r2SCAN+rVV10 gives one Mn atom on free-standing pristine monolayer WSe₂ in the 1H phase, under 4% biaxial tension (remark: this method missed its lab check) a binding energy (at its deepest site, against the free atom, positive if bound) of 1.42 eV, an energy relative to the free atom (at the transition state for passing through) of -0.18 eV, an energy relative to bulk Mn (at its deepest site) of 2.04 eV and an energy relative to bulk Mn (at the transition state for passing through) of 3.27 eV.